Simulation summary

optB88-vdW on rev-vdW-DF2 geometries gives an ordered monolayer of the phosphonic acid C10H6F17O3P (R-PO(OH)2 → RPO3H* + H*, R = 1H,1H,2H,2H-perfluorodecyl, H* on a surface anion) on bare rutile TiO2(110) (remark: this kind of calculation missed its lab check; sensitive to the slab's thickness) a surface density that minimises the energy per adsorbed molecule (2.09, 2.61 and 3.49 compared) of 2.09 molecules/nm².